Simulation summary

PET-OMAD-S (machine-learned potential) gives HgWO4 (C2/c) an energy relative to the I41/a structure of -41.77 meV/atom. LDA (VWN) gives NbO2 (#225) (remark: doubtful: it includes the strain energy of another functional's geometry) an energy relative to the I41/a structure of 166.9 meV/atom. r²SCAN50 gives BaWO4 (Cmcm) (remark: doubtful: it includes the strain energy of another functional's geometry) an energy relative to the I41/a structure of 108.1 meV/atom. PBEsol gives LiLuF4 (#88) (started as C2/c) an energy relative to the I41/a structure of 0.000 meV/atom.